First-principles data

Hf3C2 [P4/mbm] (on the lattice of Hf3B2) was studied in LAK, where its near-Fermi-level density of states (DOS, window half-width ≈ 0.2 eV) equals 0.636 states/eV per atom. orthorhombic Sr2Co3Ag4 [Fmmm] was studied in PBEsol (remark: not the ground state), where its near-Fermi-level density of states (DOS, window half-width ≈ 0.2 eV) equals 0.725 states/eV per atom, its near-EF spin polarization equals -58.58 % and its maximum spin magnetic moment on a single atom equals 1.506 Bohr magnetons. Within PET-OMat-S (machine-learned potential), orthorhombic VMoB [Cmcm] is found to have a formation energy from the elements of -0.50 eV/atom. monoclinic ThZrTiO6 [Cm] was studied in HSE06, where its mean atomic volume equals 13.7 A^3/atom. orthorhombic C4H3F2N [Pbca] (at 3 GPa) was studied in r2SCAN+D3(BJ), where its calculated band-gap energy equals 3.59 eV. trigonal V2Sn3SSe9 [P3m1] was studied in PBEsol, where its near-Fermi-level density of states (DOS, window half-width ≈ 0.4 eV) equals 0.426 states/eV per atom, its near-EF spin polarization equals 69.03 % and its maximum spin magnetic moment on a single atom equals 1.392 Bohr magnetons. Within rigid-ion Morse (force field), cubic Mg6SnO8 [Fm-3m] (+0.75% biaxial strain in the (001) plane) is found to have an E_strain of 0.811 meV per atom and an average of the two in-plane principal stresses (tension taken as positive) of 1.600 GPa. Within PET-MAD-S 1.6 (machine-learned potential), NaCaP [F-43m] is found to have a lowest ω_opt(Γ) (< 0 if imaginary) of 205.9 cm-1. Within LDA, tetragonal Pt4CoNi5 [P4/mmm] (remark: without LO-TO splitting) is found to have a highest phonon wavenumber at q = 0 (without LO–TO splitting) of 263 cm-1. tetragonal LaPd6Pb [P4/mmm] was studied in OFR2, where its near-Fermi-level density of states (DOS, window half-width ≈ 0.2 eV) equals 0.256 states/eV per atom. monoclinic Nb2Se [C2/m] was studied in r2SCAN, where its near-Fermi-level density of states (DOS, window half-width ≈ 0.4 eV) equals 0.554 states/eV per atom. orthorhombic PbSnTeSe [Pmm2] (-1.5% uniaxial strain along [100], other dimensions held) was studied in r2SCAN (remark: doubtful: the gap is so narrow that the bands may be crossed or inverted), where its calculated smallest valence-to-conduction band gap at the same k-point equals 0.133 eV. LuPd3B [Pm-3m] was studied in PBEsol+SOC, where its calculated band-gap energy equals 0.00 eV. Within r2SCAN, Sc2FeAg [P4/mmm] is found to have a near-Fermi-level density of states (DOS, window half-width ≈ 0.2 eV) of 0.462 states/eV per atom and a ⟨vF⟩ of 5.002 10⁵ m/s. monoclinic Ag2SiS3 [Cc] was studied in PET-OMat-S+D3(BJ) (machine-learned potential), where its mean atomic volume equals 20.6 A^3/atom. Within r2SCAN, monoclinic Ta4InGa [C2/m] is found to have a minimum first-shell coordination distance d_min of In of 2.936 Å and a longest In bond length in the first coordination shell of 2.964 Å. LaZnGeI [R-3m] (+3.6% biaxial strain in the (0001) plane) was studied in PET-OMat-S+D3(BJ) (machine-learned potential), where its E_strain equals 19.97 meV per atom and its average of the two in-plane principal stresses (tension taken as positive) equals 2.963 GPa. Within rVV10, triclinic C9H8BrNS [P-1] (remark: doubtful) is found to have an electron effective mass m* of 3.75 m_e. trigonal In3AlGa2As3Sb3 [P31m] was studied in LAK (remark: doubtful: it includes the strain energy of another functional's geometry), where its formation energy from the elements equals -0.35 eV/atom. Mo3Pt2 [P63/mmc] was studied in PBEsol (remark: doubtful: the cell is unstable against strain in DFT), where its C11 equals 193.2 GPa, its C12 equals 257.5 GPa, its C13 equals 172.6 GPa, its C33 equals 340.9 GPa and its C44 equals 33.71 GPa. hexagonal ZnTe (zinc telluride) [P6_3mc] (+2% biaxial strain in the (0001) plane) was studied in PBEsol, where its E_strain equals 6.443 meV per atom and its average of the two in-plane principal stresses (tension taken as positive) equals 2.001 GPa. Sr3NiBi2O9 [P-3m1] was studied in optB88-vdW, where its near-Fermi-level density of states (DOS, window half-width ≈ 0.4 eV) equals 0.225 states/eV per atom. Ti3Ru4Zn [R-3m] was studied in PBEsol, where its calculated band-gap energy equals 0.00 eV. A sheet of GaB3N2P2 (-2% uniaxial strain in its plane, at right angles to a shortest lattice vector) was studied in HSEsol (remark: doubtful: the cell may not be fully relaxed), where its CBM depth below vacuum equals 3.33 eV.